## non-crystalline InGaZnO<sub>4</sub>, O atom (neighbours Zn at 2.07 Å (which has 4 O), In at 2.20 Å (5 O), In at 2.29 Å (5 O), In at 2.36 Å (5 O); 2.4 Å from the defect) at an O vacancy holding one H (charge -1; as H on metal; the missing O was bonded to 3 In; nearest metals In at 1.9 Å, In at 2.0 Å, In at 2.2 Å, Zn at 3.0 Å and In at 3.1 Å)
r2SCAN meta-GGA results
remark: not checked against measurements; a learned potential made the glass; it may ionize in a larger cell; metals trap two of the electrons, and in HSE06 such forms are almost never as stable as charge +1; without the cell's charged background, about 0.2 eV higher per unit of positive charge; with the core hole its sign may differ
O 1s binding energy shift without final-state effects, relative to the O average in the defect-free film: -0.27 eV
initial-state O 1s core-level shift (CLS) from the same atom's binding energy in the pristine structure: 0.67 eV

## amorphous 3:1:2 indium-gallium-zinc oxide, O atom (bonded to 2 In and 1 Ga; 1.80 Å from the defect) at interstitial H (charge +1; as a hydroxyl; nearest metals Zn at 2.4 Å, In at 2.5 Å, In at 2.7 Å, Ga at 3.0 Å and In at 3.0 Å)
r2SCAN meta-GGA results
remark: not checked against measurements; a learned potential made the glass; without the cell's charged background, about 0.2 eV higher per unit of positive charge; with the core hole its sign may differ
O 1s binding energy shift without final-state effects, relative to the O average in the defect-free film: 0.17 eV
initial-state O 1s core-level shift (CLS) from the same atom's binding energy in the pristine structure: 0.24 eV

## amorphous In-Ga-Zn oxide (In:Ga:Zn = 5:1:6), O atom (bonded to 1 Ga and 2 Zn; 3.42 Å from the defect) at an O vacancy (charge +2; the missing O was bonded to 3 In and 1 Zn; nearest metals In at 2.4 Å, In at 2.5 Å, Zn at 2.7 Å, In at 2.9 Å and Zn at 3.1 Å)
r2SCAN meta-GGA results
remark: not checked against measurements; a learned potential made the glass; without the cell's charged background, about 0.2 eV higher per unit of positive charge; with the core hole its sign may differ
O 1s binding energy shift without final-state effects, relative to the O average in the defect-free film: 0.60 eV
initial-state O 1s core-level shift (CLS) from the same atom's binding energy in the pristine structure: 0.29 eV

## amorphous In-Ga-Zn oxide (In:Ga:Zn = 3:1:1), O atom (bonded to 4 In; 3.12 Å from the defect) at interstitial H (charge -1; as a hydroxyl; nearest metals In at 2.7 Å, In at 2.8 Å, In at 2.9 Å, In at 3.0 Å and Zn at 3.1 Å)
r2SCAN meta-GGA results
remark: not checked against measurements; a learned potential made the glass; metals trap two of the electrons, and in HSE06 such forms are almost never as stable as charge +1; includes a lasting rearrangement of the glass; without the cell's charged background, about 0.2 eV higher per unit of positive charge; with the core hole its sign may differ
O 1s binding energy shift without final-state effects, relative to the O average in the defect-free film: 0.07 eV
initial-state O 1s core-level shift (CLS) from the same atom's binding energy in the pristine structure: 0.05 eV

## non-crystalline Ga<sub>2</sub>O<sub>3</sub>, O atom (bonded to 3 Ga; 2.91 Å from the defect) at interstitial H (charge -1; as a hydroxyl; nearest metals Ga at 2.4 Å, Ga at 2.5 Å, Ga at 2.5 Å, Ga at 2.6 Å and Ga at 2.9 Å)
r2SCAN meta-GGA results
remark: not checked against measurements; a learned potential made the glass; metals trap two of the electrons, and in HSE06 such forms are almost never as stable as charge +1; without the cell's charged background, about 0.2 eV higher per unit of positive charge; with the core hole its sign may differ
O 1s binding energy shift without final-state effects, relative to the O average in the defect-free film: 0.44 eV
initial-state O 1s core-level shift (CLS) from the same atom's binding energy in the pristine structure: -0.18 eV

## amorphous 5:1:3 indium-gallium-zinc oxide, O atom (bonded to 1 In and 3 Zn; 2.95 Å from the defect) at interstitial H (charge +1; as a hydroxyl; nearest metals Zn at 2.6 Å, In at 2.8 Å, Zn at 2.8 Å, In at 2.9 Å and Ga at 3.0 Å)
r2SCAN meta-GGA results
remark: not checked against measurements; a learned potential made the glass; includes a lasting rearrangement of the glass; without the cell's charged background, about 0.2 eV higher per unit of positive charge; with the core hole its sign may differ
O 1s binding energy shift without final-state effects, relative to the O average in the defect-free film: 0.43 eV
initial-state O 1s core-level shift (CLS) from the same atom's binding energy in the pristine structure: 0.59 eV

## amorphous 1:3:2 indium-gallium-zinc oxide, O atom (bonded to 2 Ga and 1 Zn; 3.08 Å from the defect) at interstitial H (charge +1; as a hydroxyl; nearest metals Ga at 2.3 Å, Zn at 2.7 Å, In at 2.7 Å, Ga at 2.9 Å and In at 2.9 Å)
r2SCAN meta-GGA results
remark: not checked against measurements; a learned potential made the glass; without the cell's charged background, about 0.2 eV higher per unit of positive charge; with the core hole its sign may differ
O 1s binding energy shift without final-state effects, relative to the O average in the defect-free film: 0.10 eV
initial-state O 1s core-level shift (CLS) from the same atom's binding energy in the pristine structure: 0.15 eV

## amorphous In-Ga oxide (In:Ga = 2:1), O atom (bonded to 2 In and 1 Ga; 3.78 Å from the defect) at an O vacancy (charge 0; the missing O was bonded to 2 In and 1 Ga; nearest metals In at 1.5 Å, In at 1.8 Å, Ga at 1.9 Å, Ga at 3.5 Å and In at 3.6 Å)
r2SCAN meta-GGA results
remark: not checked against measurements; a learned potential made the glass; with the core hole its sign may differ
O 1s binding energy shift without final-state effects, relative to the O average in the defect-free film: -0.23 eV
initial-state O 1s core-level shift (CLS) from the same atom's binding energy in the pristine structure: -0.09 eV

## a-Ga-Zn-O (cation ratio Ga:Zn = 1:1), O atom (bonded to 1 Ga and 2 Zn; 3.17 Å from the defect) at an O vacancy (charge 0; the missing O was bonded to 1 Ga and 2 Zn; nearest metals Ga at 1.4 Å, Zn at 1.6 Å, Zn at 2.2 Å, Ga at 3.1 Å and Ga at 3.5 Å)
r2SCAN meta-GGA results
remark: not checked against measurements; a learned potential made the glass; with the core hole its sign may differ
O 1s binding energy shift without final-state effects, relative to the O average in the defect-free film: -0.55 eV
initial-state O 1s core-level shift (CLS) from the same atom's binding energy in the pristine structure: -0.20 eV

## amorphous In2O3, O atom (bonded to 3 In; to 4 In without the defect; 2.99 Å from the defect) at an O vacancy holding one H (charge +1; as H on metal; the missing O was bonded to 4 In; nearest metals In at 2.2 Å, In at 2.2 Å, In at 2.4 Å, In at 2.6 Å and In at 3.6 Å)
r2SCAN meta-GGA results
remark: not checked against measurements; a learned potential made the glass; includes a lasting rearrangement of the glass; without the cell's charged background, about 0.2 eV higher per unit of positive charge; with the core hole its sign may differ
O 1s binding energy shift without final-state effects, relative to the O average in the defect-free film: 0.05 eV
initial-state O 1s core-level shift (CLS) from the same atom's binding energy in the pristine structure: -0.20 eV

## amorphous 1:4:1 indium-gallium-zinc oxide, O atom (bonded to 2 In and 2 Ga; 3.52 Å from the defect) at interstitial H (charge +1; as a hydroxyl; nearest metals Ga at 2.4 Å, Ga at 2.5 Å, Ga at 2.6 Å, Ga at 2.6 Å and In at 2.7 Å)
r2SCAN meta-GGA results
remark: not checked against measurements; a learned potential made the glass; without the cell's charged background, about 0.2 eV higher per unit of positive charge; with the core hole its sign may differ
O 1s binding energy shift without final-state effects, relative to the O average in the defect-free film: -0.03 eV
initial-state O 1s core-level shift (CLS) from the same atom's binding energy in the pristine structure: 0.10 eV

## amorphous HfO<sub>2</sub>/amorphous InGa<sub>3</sub>Zn<sub>2</sub>O<sub>8</sub> heterostructure, model's only O atom bonded to two Zn and one In in the amorphous InGa3Zn2O8 in a stack
PBEsol on HSE06 geometries results
remark: atoms' shifts narrowly missed their lab check; one small model of the interface
initial-state XPS shift of the O 1s line relative to its mean position within the amorphous InGa<sub>3</sub>Zn<sub>2</sub>O<sub>8</sub>: -0.57 eV

## amorphous In-Ga-Zn oxide (In:Ga:Zn = 1:3:6), O atom (bonded to 1 Ga and 3 Zn; 2.89 Å from the defect) at an O vacancy (charge 0; the missing O was bonded to 1 Ga and 3 Zn; nearest metals Zn at 2.1 Å, Zn at 2.1 Å, Zn at 2.5 Å, Ga at 2.6 Å and Ga at 3.1 Å)
r2SCAN meta-GGA results
remark: not checked against measurements; a learned potential made the glass; with the core hole its sign may differ
O 1s binding energy shift without final-state effects, relative to the O average in the defect-free film: 0.67 eV
initial-state O 1s core-level shift (CLS) from the same atom's binding energy in the pristine structure: 0.16 eV

## amorphous 2:1:1 indium-gallium-zinc oxide, O atom (bonded to 1 In and 2 Ga; 3.41 Å from the defect) at an O vacancy (charge +2; the missing O was bonded to 1 In, 1 Ga and 2 Zn; nearest metals Zn at 1.9 Å, Ga at 2.0 Å, In at 2.0 Å, Zn at 2.7 Å and Zn at 3.7 Å)
r2SCAN meta-GGA results
remark: not checked against measurements; a learned potential made the glass; includes a lasting rearrangement of the glass; without the cell's charged background, about 0.2 eV higher per unit of positive charge; with the core hole its sign may differ
O 1s binding energy shift without final-state effects, relative to the O average in the defect-free film: 0.54 eV
initial-state O 1s core-level shift (CLS) from the same atom's binding energy in the pristine structure: 0.37 eV

## a-In-Ga-O (cation ratio In:Ga = 3:1), O atom (bonded to 4 In; 3.00 Å from the defect) at interstitial H (charge +1; as a hydroxyl; nearest metals In at 2.5 Å, In at 2.7 Å, In at 2.7 Å, Ga at 2.8 Å and Ga at 2.9 Å)
r2SCAN meta-GGA results
remark: not checked against measurements; a learned potential made the glass; includes a lasting rearrangement of the glass; without the cell's charged background, about 0.2 eV higher per unit of positive charge; with the core hole its sign may differ
O 1s binding energy shift without final-state effects, relative to the O average in the defect-free film: 0.03 eV
initial-state O 1s core-level shift (CLS) from the same atom's binding energy in the pristine structure: -0.21 eV

## amorphous 4:2:3 indium-gallium-zinc oxide, O atom (bonded to 1 In, 1 Ga and 1 Zn; 2.89 Å from the defect) at interstitial H (charge -1; as H on metal; nearest metals In at 1.9 Å, In at 1.9 Å, Zn at 3.5 Å, Zn at 3.5 Å and In at 3.6 Å)
r2SCAN meta-GGA results
remark: not checked against measurements; a learned potential made the glass; usually not the lowest form at this charge; includes a lasting rearrangement of the glass; without the cell's charged background, about 0.2 eV higher per unit of positive charge; with the core hole its sign may differ
O 1s binding energy shift without final-state effects, relative to the O average in the defect-free film: 0.06 eV
initial-state O 1s core-level shift (CLS) from the same atom's binding energy in the pristine structure: -0.02 eV

## amorphous In-Zn oxide (In:Zn = 1:3), O atom (bonded to 4 Zn; 3.96 Å from the defect) at an O vacancy (charge 0; the missing O was bonded to 1 In and 3 Zn; nearest metals Zn at 1.6 Å, Zn at 1.8 Å, In at 1.9 Å, Zn at 3.1 Å and Zn at 3.2 Å)
r2SCAN meta-GGA results
remark: not checked against measurements; a learned potential made the glass; it may ionize in a larger cell; with the core hole its sign may differ
O 1s binding energy shift without final-state effects, relative to the O average in the defect-free film: 0.06 eV
initial-state O 1s core-level shift (CLS) from the same atom's binding energy in the pristine structure: -0.07 eV

## amorphous 1:2:1 indium-gallium-zinc oxide, O atom (bonded to 1 In and 2 Ga; 2.78 Å from the defect) at interstitial H (charge +1; as a hydroxyl; nearest metals Zn at 2.3 Å, Ga at 2.5 Å, In at 2.7 Å, Zn at 2.8 Å and Ga at 3.0 Å)
r2SCAN meta-GGA results
remark: not checked against measurements; a learned potential made the glass; includes a lasting rearrangement of the glass; without the cell's charged background, about 0.2 eV higher per unit of positive charge; with the core hole its sign may differ
O 1s binding energy shift without final-state effects, relative to the O average in the defect-free film: 0.37 eV
initial-state O 1s core-level shift (CLS) from the same atom's binding energy in the pristine structure: -0.06 eV

## a-In-Zn-O (cation ratio In:Zn = 1:1), O atom (bonded to 1 In and 2 Zn; 2.82 Å from the defect) at an O vacancy holding one H (charge -1; as H on metal; the missing O was bonded to 2 In and 1 Zn; nearest metals In at 1.9 Å, Zn at 2.1 Å, In at 2.2 Å, In at 3.2 Å and Zn at 3.6 Å)
r2SCAN meta-GGA results
remark: not checked against measurements; a learned potential made the glass; the structure isn't a minimum in HSE06; it may ionize in a larger cell; metals trap two of the electrons, and in HSE06 such forms are almost never as stable as charge +1; without the cell's charged background, about 0.2 eV higher per unit of positive charge; with the core hole its sign may differ
O 1s binding energy shift without final-state effects, relative to the O average in the defect-free film: -0.23 eV
initial-state O 1s core-level shift (CLS) from the same atom's binding energy in the pristine structure: 0.13 eV

## amorphous Ga-Zn oxide (Ga:Zn = 1:2), O atom (bonded to 3 Ga; 2.50 Å from the defect) at interstitial H (charge -1; as a hydroxyl; nearest metals Ga at 2.3 Å, Ga at 2.5 Å, Ga at 2.6 Å, Zn at 3.1 Å and Zn at 3.1 Å)
r2SCAN meta-GGA results
remark: not checked against measurements; a learned potential made the glass; metals trap two of the electrons, and in HSE06 such forms are almost never as stable as charge +1; without the cell's charged background, about 0.2 eV higher per unit of positive charge; with the core hole its sign may differ
O 1s binding energy shift without final-state effects, relative to the O average in the defect-free film: -0.09 eV
initial-state O 1s core-level shift (CLS) from the same atom's binding energy in the pristine structure: -0.18 eV

## amorphous 2:1:3 indium-gallium-zinc oxide, O atom (bonded to 2 In and 1 Ga; 3.78 Å from the defect) at interstitial H (charge +1; as a hydroxyl; nearest metals Zn at 2.5 Å, In at 2.7 Å, In at 2.7 Å, In at 2.7 Å and Zn at 2.9 Å)
r2SCAN meta-GGA results
remark: not checked against measurements; a learned potential made the glass; includes a lasting rearrangement of the glass; without the cell's charged background, about 0.2 eV higher per unit of positive charge; with the core hole its sign may differ
O 1s binding energy shift without final-state effects, relative to the O average in the defect-free film: 0.05 eV
initial-state O 1s core-level shift (CLS) from the same atom's binding energy in the pristine structure: 0.00 eV

## amorphous 4:1:1 indium-gallium-zinc oxide, O atom (bonded to 2 In and 2 Ga; 3.42 Å from the defect) at an O vacancy (charge +2; the missing O was bonded to 3 In and 1 Ga; nearest metals Ga at 2.1 Å, In at 2.5 Å, In at 2.5 Å, In at 2.6 Å and Zn at 2.8 Å)
r2SCAN meta-GGA results
remark: not checked against measurements; a learned potential made the glass; without the cell's charged background, about 0.2 eV higher per unit of positive charge; with the core hole its sign may differ
O 1s binding energy shift without final-state effects, relative to the O average in the defect-free film: 0.56 eV
initial-state O 1s core-level shift (CLS) from the same atom's binding energy in the pristine structure: 0.21 eV

## a-Ga-Zn-O (cation ratio Ga:Zn = 5:1), O atom (bonded to 3 Ga; 3.82 Å from the defect) at interstitial H (charge -1; as H on metal; nearest metals Ga at 1.5 Å, Ga at 1.8 Å, Ga at 3.0 Å, Ga at 3.1 Å and Ga at 3.2 Å)
r2SCAN meta-GGA results
remark: not checked against measurements; a learned potential made the glass; usually not the lowest form at this charge; without the cell's charged background, about 0.2 eV higher per unit of positive charge; with the core hole its sign may differ
O 1s binding energy shift without final-state effects, relative to the O average in the defect-free film: -0.16 eV
initial-state O 1s core-level shift (CLS) from the same atom's binding energy in the pristine structure: -0.25 eV